| Formula | Space group | Theory | DOS near EF (about ±0.2 eV) [states/eV per atom] |
|---|---|---|---|
| SrZn₂MgGa | I4mm | HSEsol | 0.382 |